compound, symmetry, case, experiment, functional, remark, result
CsLiWO4, I-4, -, -, PBEsol, -, atomic volume 20.3 A^3/atom
AgInZrSe3, P21/m, -, -, MGGAC, doubtful, average electron effective mass 1.54 m_0
InAl2N3, P3m1, "+3% uniaxial strain along [0001], other dimensions held", -, r2SCAN, -, E(ε) − E(0) 12.97 meV/atom; applied uniaxial stress (σ > 0 for tension) 11.55 GPa
columbium carbide, Cmcm, -, "NbC (cubic, Fm-3m): formation enthalpy = -33.6 kcal/mol", PET-OMat-S (machine-learned potential), -, enthalpy of formation -0.21 eV per atom
CdHg2S3, P1, -, -, PET-OMat-S+D3(BJ) (machine-learned potential), -, atomic volume 22.7 A^3/atom
HfZrTi2N4, Pmm2, -, -, PBEsol, without LO-TO splitting, maximum zone-center phonon frequency (no LO-TO splitting) 684 cm^-1
RbMgBi, P4/nmm, -, -, PET-OMat-S (machine-learned potential), without LO-TO splitting, maximum zone-center phonon frequency (no LO-TO splitting) 228 cm^-1
Li3AgCl4, R3m, "+2% biaxial strain in the (0001) plane, other dimensions held", -, SevenNet-l3i5 (machine-learned potential), -, E(ε) − E(0) 2.700 meV/atom; ⟨σ_∥⟩ (tension positive) 0.929 GPa